O vacancy with added 2 H near the interface of SiO2 on Si0.75Ge0.25(001) strained to Si, 0.3 Å into the Si0.75Ge0.25 from interface 1 by DFT-HSE06 (remark: one site in one model; shallow levels aren't counted) -> stable charge across the gap of Si0.75Ge0.25 0.00 e